Calculated properties

HSE06 on r²SCAN geometries predicts that Cu on Al's site at the Al core of the 90° Shockley partial in AlAs (F-43m) (Burgers vector 1/6⟨112⟩, line along ⟨110⟩, glide plane (111), core structure: glide set, with the double-period reconstruction, one defect per 16.1 Å of line) (remark: not checked against measurements; includes the potential of a charged line, which depends on the cell) has an ε(+2/+1) − E_VBM,bulk at the core of 1.15 eV and an ε(+1/0) − E_VBM,bulk at the core of 1.20 eV. DFT (r2SCAN) predicts that P_B at the As core of the 30° Shockley partial dislocation in BAs (F-43m) (Burgers vector 1/6⟨112⟩, line along ⟨110⟩, glide plane (111), core structure: glide set, with its core atoms paired along the line, one defect per 13.5 Å of line) (remark: not checked against measurements) has an ε(+1/0) − E_VBM,bulk at the core of 0.25 eV, a Fermi level above the bulk VBM at which the defect in the bulk changes between charge states +2 and +1 of 0.65 eV and a Fermi level above the bulk VBM at which the defect in the bulk changes between charge states +1 and 0 of 1.06 eV. DFT (r2SCAN) gives substitutional V on the Si site at a perfect screw dislocation in Si (Fd-3m) (Burgers vector 1/2⟨110⟩, line along ⟨110⟩, core structure: glide set, reconstructed with a double period, one defect per 15.4 Å of line) (remark: not checked against measurements) an ε(0/-1) − E_VBM,bulk at the core of 0.29 eV and a Fermi level above the bulk VBM at which the defect in the bulk changes between charge states 0 and -1 of 0.10 eV.